Calculated properties

model native oxide of Cu: Cu₂O(100), bridging OH coverage 5.6 per nm², reaction O-H* + Ru(EtCp)(dmpd) → O-Ru(EtCp)* + Hdmpd (Ru(EtCp)(dmpd) = (2,4-dimethylpentadienyl)(ethylcyclopentadienyl)ruthenium), 1.43 nm² cell; optB88-vdW//r2SCAN+rVV10 (remark: r2SCAN+rVV10 missed its lab check on barriers; crowded by its periodic images; the saddle may be that of another motion); Ea from the adsorbed state 1.21 eV